Calculated properties

Within r²SCAN, static, by perturbation theory, cubic Ga$_{3}$Na$_{4}$Ge$_{3}$O$_{12}$Br in P$\bar{4}$3n is found to have a largest static d for like polarisations of 1.42 pm/V and a powder-averaged static d of 1.04 pm/V.
FeCoB2 in Pmc21 was studied in DFT-r2SCAN, where its energy of formation equals -0.23 eV/atom.
Within DFT-r2SCAN, trigonal AlScTeO$_{6}$ in P312 is found to have an energy of formation of -2.51 eV/atom.
KZn4As2P in R-3m was studied in DFT-HSE06, where its calculated least direct gap equals 0.54 eV.
A (010) slab of monoclinic GaMg$_{2}$SbN$_{4}$ in Pc was studied in DFT-r2SCAN, where its ionization energy equals 5.32 eV.
Cs4Cd3Te7 in Cm was studied in r²SCAN+rVV10 with independent particles and HSE06's gap, where its spread of the onset of absorption between polarisations equals 1.01 eV, its electronic permittivity by independent particles equals 5.98, its limiting solar efficiency of a film 500 nm thick equals 26.9 % and its absorption coefficient at 589 nm equals 3.53 per μm.
Within r²SCAN+U, monoclinic Pt$_{2}$PdMnO$_{6}$ in P2/m is found to have a density of 9.47 g/cm³ and an energy above competing phases of 41 meV/atom.
hexagonal Ba$_{5}$AuP$_{3}$O$_{12}$ in P6$_{3}$/m (temperature: 300) was studied in DFT-HSE06, where its lattice thermal conductivity in HSE06 at 300 K in the best direction equals 0.71 W/(m K), its mean lattice thermal conductivity with one isotope of each element at 300 K by the Boltzmann equation in HSE06 equals 0.66 W/(m K), its share of the heat-carrying phonons' scattering that is by four-phonon collisions at 300 K by the Boltzmann equation in HSE06 equals 15.9 %, its free path beyond which half of the heat is carried at 300 K by the Boltzmann equation in HSE06 equals 14.3 nm, its lattice thermal conductivity along a at 300 K by the Boltzmann equation in HSE06 equals 0.63 W/(m K) and its lattice thermal conductivity along b at 300 K by the Boltzmann equation in HSE06 equals 0.63 W/(m K).
orthorhombic SrTeO$_{3}$ in Pbcn was studied in DFT-HSE06, where its calculated least direct gap equals 4.60 eV, its density equals 4.45 g/cm³ and its energy above competing phases equals 14 meV/atom. In experiments on SrTeO3 (phase not stated), the density is 4.82 g/cm³.
Within DFT-r2SCAN, ScAlO3 in Pna21 is found to have a density of 3.72 g/cm³, an energy above competing phases of 45 meV/atom and a cohesive energy of 6.77 eV/atom. Experiment gives ScAlO3 (perovskite, Pnma) a density of 4.28 g/cm³.
KBiO3 in Cmcm was studied in DFT-HSE06, where its volume equals 15.2 Å³/atom.
Within DFT-r2SCAN, rhombohedral SrAl$_{2}$O$_{7}$B$_{2}$ in R32 is found to have a density of 2.73 g/cm³, an energy above competing phases of 23 meV/atom and a cohesive energy of 6.50 eV/atom.
orthorhombic ZrHfO$_{4}$ in Pmma was studied in DFT-r2SCAN, where its energy of formation equals -3.73 eV/atom.
Within at 0 K, r²SCAN, monoclinic Ag$_{2}$AsS$_{3}$ in Cm is found to have a largest clamped Pockels coefficient r of 7.04 pm/V, a largest clamped n³r of 152.9 pm/V and a clamped n³r over the permittivity along the field in the best direction of 11.47 pm/V.
Within DFT-r2SCAN, orthorhombic FeCd$_{3}$Se$_{4}$ in Pmm2 is found to have a net moment of 0.00 μB/atom.
orthorhombic AlMgYB$_{6}$ in Pmma was studied in DFT-r2SCAN, where its shear modulus equals 154 GPa and its Young's modulus equals 359 GPa.